[r2SCAN+rVV10] MnAg₅ (Cmmm, #65): D(E) averaged from about 0.2 eV below to about 0.2 eV above E_F = 0.321 states/eV per atom, spin polarisation near the Fermi level = -17.20 %, highest spin magnetic moment among all atomic sites = 4.467 μ_B
[optB88-vdW] V3Nb2Al (P4/mmm): D(E) averaged from about 0.2 eV below to about 0.2 eV above E_F = 0.988 states/eV per atom
[LDA] BaMgCu (P4/nmm, #129), biaxial ε_∥ = +1%, (001) plane: D(E) averaged from about 0.2 eV below to about 0.2 eV above E_F = 0.746 states/eV per atom
[vdW-DF3-opt2] Zn₃Al₄Ga (R3̄m, #166), shear strain of +3.6% between the [11̄00] and [112̄0] directions: D(E) averaged from about 0.2 eV below to about 0.2 eV above E_F = 0.342 states/eV per atom